Computed values

When the recoil ejection of S from the surface of surface obtained by adding 1.3 S atoms per nm² to bare Ru(0001) (topmost S, bonded to 3 Ru atoms of the slab, initial velocity along the outward normal, 0.76 nm² supercell, T = 0 K) is calculated with r²SCAN, the mean length of its S-Ru bonds to the surface (before the kick) is 2.31 Å, the Bader charge of the kicked S (before the kick) is -0.46 e and the mean Bader charge of the Ru bonded to it (before the kick) is 0.07 e.